Compound, System, Functional, Remark, Core-level Cl 2p binding-energy shift (relative to Cl on O's site at charge +1) [eV], Initial-state part of the Cl 2p shift (relative to Cl on O's site at charge +1) [eV], Final-state (screening) part of the Cl 2p shift (relative to Cl on O's site at charge +1) [eV]
monoclinic ZrO2, "Cl_O-V_O pair, charge +3, on the O site with 3 Zr at 2.05 to 2.16 Å, atom: Cl with 4 Zr at 2.51 to 2.86 Å and 6 O at 2.64 to 3.11 Å, part of the defect", r2SCAN ΔSCF, "such values missed their lab check, which had only other elements", 0.73, 0.77, -0.04